DFT results

Crystal & Space group & System & Functional & Remark & Result \\
\hline
Ta3MoZn8 & P3m1 & Ga atom occupying a Zn lattice site (GaZn) (site 1 of 4), substituted fraction x = 1/24 & HSE06 & - & energy of substitution -0.51 eV \\
CaCoF5 & C2/c & neutral missing F atom (VF) (site 3 of 3), 28-atom supercell & PBEsol & not the ground state; doubtful & computed largest Eg near the Fermi energy 0.538 eV \\
Ca2Cu4SiGe & P-3m1 & - & r2SCAN+SOC & - & electronic density of states near the Fermi level (within about 0.4 eV) 0.347 states/eV per atom \\
PtAu3 & Pmm2 & neutral interstitial C atom (C(i)), 32-atom supercell & PBEsol & - & electronic density of states near the Fermi level (within about 0.4 eV) 0.407 states/eV per atom \\
TiNbTa4Ni2Al16 & Fmm2 & - & r2SCAN & - & formation energy per atom -0.27 eV atom⁻¹ \\
Ba2Mg4Sn3Sb & P-4m2 & neutral interstitial Ar atom (Ar(i)), 30-atom supercell & PBEsol & doubtful & electronic density of states near the Fermi level (within about 0.4 eV) 0.247 states/eV per atom \\
In3Ga5TeSe7 & P3m1 & - & r2SCANh & - & computed HOMO-LUMO gap 0.610 eV \\
CaYCu2Ge2 (11-20) & P-3m1 & 4.2 Å thin film & WC & - & computed energy band gap 0.00 eV \\